We ran r2SCAN on fluorite calcium difluoride (spin-paired calculation) and found that its E_form is -4.25 eV/atom. Measurements on CaF2 (fluorite, Fm-3m) find a formation enthalpy of -1214 kJ/mol, or -4.194 eV/atom (298 K).
We ran HSE06 on CsNaTe [P4/nmm] and found that its computed min. direct gap is 2.99 eV.
We ran r2SCAN on TlScTe2 [R-3m] and found that its theoretical density is 6.57 g cm⁻³, its decomposition energy ΔEd (compound minus competing phases) is -51 meV/atom and its cohesive energy per atom is 3.75 eV/atom.
We ran r2SCAN on the (111) surface of B2 LuAu [Pm-3m] and found that its E_surf is 1.28 J/m2.